Simulation summary

- reaction Ru(CH2CHCHCH2)(PhEt)(g) + 16 CH3CH2OH(g) → Ru(s) + 16 CH3CHO(g) + 12 CH4(g), PhEt: ethylbenzene: optB88-vdW//rev-vdW-DF2 (remark: this method missed its lab check, putting depositions too far uphill) electronic reaction energy 0.41 eV, reaction free energy with each gas at 1 bar (200 °C) -9.66 eV, reaction free energy with each gas at 1 bar (300 °C) -11.35 eV, reaction free energy with each gas at 1 bar (400 °C) -13.04 eV
- the reaction Cu(hfac)(vtms)(g) + 3/2 [AlCl3]2(g) + 7/2 H2(g) → CuAl2(s) + Al(hfac)Cl2(g) + vtms(g) + 7 HCl(g), hfac: hexafluoroacetylacetonate, vtms: vinyltrimethylsilane, SiC5H12: optB88-vdW//rev-vdW-DF2 (remark: this method missed its lab check, putting depositions too far uphill) electronic reaction energy 7.06 eV, reaction free energy with each gas at 1 bar (200 °C) 4.77 eV, reaction free energy with each gas at 1 bar (300 °C) 4.30 eV, reaction free energy with each gas at 1 bar (400 °C) 3.84 eV
- reaction Ni(tmeda)Cl2(g) + 5/6 Si3H8(g) → NiSi2(s) + tmeda(g) + 1/2 SiCl4(g) + 10/3 H2(g), tmeda: tetramethylethylenediamine: rev-vdW-DF2 (remark: this method missed its lab check, putting depositions too far uphill) electronic reaction energy -2.50 eV, reaction free energy with each gas at 1 bar (200 °C) -4.31 eV, reaction free energy with each gas at 1 bar (300 °C) -4.63 eV, reaction free energy with each gas at 1 bar (400 °C) -4.96 eV
- reaction Rh(CH2CHCH2)3(g) → Rh(s) + 21/4 C(s) + 15/4 CH4(g): rev-vdW-DF2 (remark: this method missed its lab check, putting depositions too far uphill) electronic reaction energy -5.27 eV, reaction free energy with each gas at 1 bar (200 °C) -6.95 eV, reaction free energy with each gas at 1 bar (300 °C) -7.27 eV, reaction free energy with each gas at 1 bar (400 °C) -7.58 eV
- reaction Rh(hfac)(CO)2(g) + Zn(C2H5)2(g) → Rh(s) + Zn(C2H5)(hfac)(g) + 1/2 C2H4(g) + 1/2 C2H6(g) + 2 CO(g), hfac: hexafluoroacetylacetonate: rev-vdW-DF2 (remark: this method missed its lab check, putting depositions too far uphill) electronic reaction energy 0.47 eV, reaction free energy with each gas at 1 bar (200 °C) -1.01 eV, reaction free energy with each gas at 1 bar (300 °C) -1.30 eV, reaction free energy with each gas at 1 bar (400 °C) -1.58 eV
- reaction NbF5(g) + Si2Cl6(g) + 11/2 H2(g) → NbSi2(s) + 6 HCl(g) + 5 HF(g): RPBE//rev-vdW-DF2 (remark: this method missed its lab check, putting depositions too far uphill) electronic reaction energy 7.06 eV, reaction free energy with each gas at 1 bar (200 °C) 4.88 eV, reaction free energy with each gas at 1 bar (300 °C) 4.37 eV, reaction free energy with each gas at 1 bar (400 °C) 3.86 eV
- reaction 16/3 RuAl(s) + [RuCl2(CO)3]2(g) → 2 Al2O3(s) + 22/3 Ru(s) + 6 C(s) + 2/3 [AlCl3]2(g): optB88-vdW//rev-vdW-DF2 (remark: this method missed its lab check, putting depositions too far uphill) electronic reaction energy -20.83 eV, reaction free energy with each gas at 1 bar (200 °C) -19.15 eV, reaction free energy with each gas at 1 bar (300 °C) -18.81 eV, reaction free energy with each gas at 1 bar (400 °C) -18.45 eV
- reaction TiF4(g) + 4 SiH2I2(g) → TiSi2(s) + 2 SiF2(g) + 4 H2(g) + 4 I2(g), per TiF4 consumed: r2SCAN+rVV10//rev-vdW-DF2 (remark: this method missed its lab check, putting depositions too far uphill) electronic reaction energy 8.20 eV, reaction free energy with each gas at 1 bar (200 °C) 5.24 eV, reaction free energy with each gas at 1 bar (300 °C) 4.69 eV, reaction free energy with each gas at 1 bar (400 °C) 4.13 eV
- reaction MoH2(EtCp)2(g) + 14 O2(g) → Mo(s) + 14 CO2(g) + 10 H2(g): RPBE//rev-vdW-DF2 (remark: this method missed its lab check, putting depositions too far uphill) electronic reaction energy -53.97 eV, reaction free energy with each gas at 1 bar (200 °C) -60.20 eV, reaction free energy with each gas at 1 bar (300 °C) -61.22 eV, reaction free energy with each gas at 1 bar (400 °C) -62.28 eV
- conversion of gas-phase WCl6 to solid elemental tungsten and 3 equiv of Cl2 gas: rev-vdW-DF2 (remark: this method missed its lab check, putting depositions too far uphill) electronic reaction energy 6.43 eV, reaction free energy with each gas at 1 bar (200 °C) 5.00 eV, reaction free energy with each gas at 1 bar (300 °C) 4.72 eV, reaction free energy with each gas at 1 bar (400 °C) 4.45 eV
- the reaction Ti(N(CH3)2)3Cp(g) + 1/2 [AlI3]2(g) + 7/2 H2(g) → TiAl(s) + CpH(g) + 3 HN(CH3)2(g) + 3 HI(g): r2SCAN+rVV10//rev-vdW-DF2 (remark: this method missed its lab check, putting depositions too far uphill) electronic reaction energy 4.93 eV, reaction free energy with each gas at 1 bar (200 °C) 3.37 eV, reaction free energy with each gas at 1 bar (300 °C) 3.01 eV, reaction free energy with each gas at 1 bar (400 °C) 2.66 eV
- reaction RuH2(PF3)4(g) + 18 AlH3(N(CH3)3)(g) → RuAl6(s) + 12 AlH2F(g) + 18 N(CH3)3(g) + 10 H2(g) + 4 PH3(g): RPBE//rev-vdW-DF2 (remark: this method missed its lab check, putting depositions too far uphill) electronic reaction energy -5.21 eV, reaction free energy with each gas at 1 bar (200 °C) -24.00 eV, reaction free energy with each gas at 1 bar (300 °C) -27.56 eV, reaction free energy with each gas at 1 bar (400 °C) -31.12 eV
- reaction IrCl(CO)3(g) + 1/2 SiH(CH3)3(g) → Ir(s) + 1/2 SiCl(CH3)3(g) + 3 CO(g) + 1/2 HCl(g): optB88-vdW//rev-vdW-DF2 (remark: this method missed its lab check, putting depositions too far uphill) electronic reaction energy 1.45 eV, reaction free energy with each gas at 1 bar (200 °C) -0.30 eV, reaction free energy with each gas at 1 bar (300 °C) -0.63 eV, reaction free energy with each gas at 1 bar (400 °C) -0.95 eV
- reaction 8 Al3Sc(s) + Sc(MeCp)3(g) → 6 Al4C3(s) + 9 ScH2(s) + 3/2 H2(g): r2SCAN+rVV10//rev-vdW-DF2 (remark: this method missed its lab check, putting depositions too far uphill) electronic reaction energy -12.29 eV, reaction free energy with each gas at 1 bar (200 °C) -12.94 eV, reaction free energy with each gas at 1 bar (300 °C) -12.57 eV, reaction free energy with each gas at 1 bar (400 °C) -12.22 eV
- the reaction 3 Ir(C2H4)2Cp(g) + SiHCl3(g) + 5/2 H2(g) → Ir3Si(s) + 3 CpH(g) + 6 C2H4(g) + 3 HCl(g): RPBE//rev-vdW-DF2 (remark: this method missed its lab check, putting depositions too far uphill) electronic reaction energy -0.33 eV, reaction free energy with each gas at 1 bar (200 °C) -4.78 eV, reaction free energy with each gas at 1 bar (300 °C) -5.68 eV, reaction free energy with each gas at 1 bar (400 °C) -6.55 eV
- reaction Ir(acac)(CO)2(g) + 2 AlCl3(g) + 2 H2(g) → IrAl(s) + Al(acac)Cl2(g) + 2 CO(g) + 4 HCl(g), acac: acetylacetonate: optB88-vdW//rev-vdW-DF2 (remark: this method missed its lab check, putting depositions too far uphill) electronic reaction energy 1.29 eV, reaction free energy with each gas at 1 bar (200 °C) -0.07 eV, reaction free energy with each gas at 1 bar (300 °C) -0.34 eV, reaction free energy with each gas at 1 bar (400 °C) -0.61 eV
- the reaction Co(Me-amd)2(g) → Co(s) + 2 CH3CN(g) + 2 HCN(g) + H2(g) + 2 CH4(g), Me-amd: N,N'-dimethylacetamidinate: rev-vdW-DF2 (remark: this method missed its lab check, putting depositions too far uphill) electronic reaction energy 2.59 eV, reaction free energy with each gas at 1 bar (200 °C) -2.09 eV, reaction free energy with each gas at 1 bar (300 °C) -2.93 eV, reaction free energy with each gas at 1 bar (400 °C) -3.76 eV
- the reaction Ti(N(CH3)2)4(g) + 3 Al(CH3)3(g) → Al3Ti(s) + 4 CH3NCH2(g) + 5/2 C2H6(g) + 4 CH4(g): r2SCAN+rVV10//rev-vdW-DF2 (remark: this method missed its lab check, putting depositions too far uphill) electronic reaction energy 0.99 eV, reaction free energy with each gas at 1 bar (200 °C) -2.40 eV, reaction free energy with each gas at 1 bar (300 °C) -3.08 eV, reaction free energy with each gas at 1 bar (400 °C) -3.73 eV
- reaction 3 RhCp(CO)2(g) + 4/3 Si3H8(g) → Rh3Si4(s) + 3 CpH(g) + 6 CO(g) + 23/6 H2(g): RPBE//rev-vdW-DF2 (remark: this method missed its lab check, putting depositions too far uphill) electronic reaction energy -1.05 eV, reaction free energy with each gas at 1 bar (200 °C) -6.24 eV, reaction free energy with each gas at 1 bar (300 °C) -7.25 eV, reaction free energy with each gas at 1 bar (400 °C) -8.24 eV
- reaction WOF4(g) + 5 SiH3N(CH3)2(g) → WSi2(s) + 5 CH3NCH2(g) + 2 SiF2(g) + SiO(g) + 10 H2(g): r2SCAN+rVV10//rev-vdW-DF2 (remark: this method missed its lab check, putting depositions too far uphill) electronic reaction energy 8.95 eV, reaction free energy with each gas at 1 bar (200 °C) 0.33 eV, reaction free energy with each gas at 1 bar (300 °C) -1.19 eV, reaction free energy with each gas at 1 bar (400 °C) -2.73 eV
- reaction 2 Ru(C6H6)(chd)(g) + 3 SiH3N(CH3)2(g) → Ru2Si3(s) + 2 C6H6(g) + 3 CH3NCH2(g) + 6 C2H2(g) + 8 H2(g), chd: 1,3-cyclohexadiene: rev-vdW-DF2 (remark: this method missed its lab check, putting depositions too far uphill) electronic reaction energy 13.07 eV, reaction free energy with each gas at 1 bar (200 °C) 1.91 eV, reaction free energy with each gas at 1 bar (300 °C) -0.07 eV, reaction free energy with each gas at 1 bar (400 °C) -2.07 eV
- reaction Co(iPr-amd)2(g) + 2 SiH4(g) → CoSi2(s) + 2 CH3CCH(g) + 4 CH3CN(g) + C2H4(g) + 9 H2(g), iPr-amd: N,N'-diisopropylacetamidinate: RPBE//rev-vdW-DF2 (remark: this method missed its lab check, putting depositions too far uphill) electronic reaction energy 6.62 eV, reaction free energy with each gas at 1 bar (200 °C) -4.15 eV, reaction free energy with each gas at 1 bar (300 °C) -6.02 eV, reaction free energy with each gas at 1 bar (400 °C) -7.91 eV
- reaction RuH2(PF3)4(g) + SiH3N(CH3)2(g) → RuSi(s) + 4 PF3(g) + CH3NCH2(g) + 3 H2(g): RPBE//rev-vdW-DF2 (remark: this method missed its lab check, putting depositions too far uphill) electronic reaction energy 1.64 eV, reaction free energy with each gas at 1 bar (200 °C) -2.90 eV, reaction free energy with each gas at 1 bar (300 °C) -3.73 eV, reaction free energy with each gas at 1 bar (400 °C) -4.56 eV
- reaction 13/6 TaSi2(s) + Ta(CH3O)5(g) → 5/2 SiO2(s) + 11/6 SiC(s) + 19/6 TaC(s) + 15/2 H2(g): optB88-vdW//rev-vdW-DF2 (remark: this method missed its lab check, putting depositions too far uphill) electronic reaction energy -9.83 eV, reaction free energy with each gas at 1 bar (200 °C) -14.10 eV, reaction free energy with each gas at 1 bar (300 °C) -14.65 eV, reaction free energy with each gas at 1 bar (400 °C) -15.23 eV
- reaction Ir(EtCp)(cod)(g) → Ir(s) + 39/4 C(s) + 21/4 CH4(g), cod: 1,5-cyclooctadiene: rev-vdW-DF2 (remark: this method missed its lab check, putting depositions too far uphill) electronic reaction energy -5.79 eV, reaction free energy with each gas at 1 bar (200 °C) -8.85 eV, reaction free energy with each gas at 1 bar (300 °C) -9.42 eV, reaction free energy with each gas at 1 bar (400 °C) -9.96 eV
- reaction 5/3 WSi2(s) + W(CH3)6(g) → 10/3 SiC(s) + 8/3 WC(s) + 9 H2(g): optB88-vdW//rev-vdW-DF2 (remark: this method missed its lab check, putting depositions too far uphill) electronic reaction energy -2.98 eV, reaction free energy with each gas at 1 bar (200 °C) -8.64 eV, reaction free energy with each gas at 1 bar (300 °C) -9.47 eV, reaction free energy with each gas at 1 bar (400 °C) -10.31 eV
- the reaction MoH2Cp2(g) + Si2Cl6(g) + 3 H2(g) → MoSi2(s) + 2 CpH(g) + 6 HCl(g): RPBE//rev-vdW-DF2 (remark: this method missed its lab check, putting depositions too far uphill) electronic reaction energy 2.50 eV, reaction free energy with each gas at 1 bar (200 °C) 0.29 eV, reaction free energy with each gas at 1 bar (300 °C) -0.18 eV, reaction free energy with each gas at 1 bar (400 °C) -0.64 eV
- reaction TiBr4(g) + 1/2 H2(g) + NH3(g) → TiN(s) + 4 HBr(g): rev-vdW-DF2 (remark: this method missed its lab check, putting depositions too far uphill) electronic reaction energy 1.91 eV, reaction free energy with each gas at 1 bar (200 °C) 0.74 eV, reaction free energy with each gas at 1 bar (300 °C) 0.57 eV, reaction free energy with each gas at 1 bar (400 °C) 0.39 eV
- the reaction 2 Ir(s) + B2H6(g) → 2 IrB(s) + 3 H2(g): rev-vdW-DF2 (remark: not checked against measurements) electronic reaction energy -0.90 eV, reaction free energy with each gas at 1 bar (200 °C) -2.27 eV, reaction free energy with each gas at 1 bar (300 °C) -2.48 eV, reaction free energy with each gas at 1 bar (400 °C) -2.70 eV
- the reaction 5/2 Mo3Si(s) + Si2H6(g) → 3/2 Mo5Si3(s) + 3 H2(g): optB88-vdW//rev-vdW-DF2 (remark: not checked against measurements) electronic reaction energy -1.65 eV, reaction free energy with each gas at 1 bar (200 °C) -2.66 eV, reaction free energy with each gas at 1 bar (300 °C) -2.85 eV, reaction free energy with each gas at 1 bar (400 °C) -3.04 eV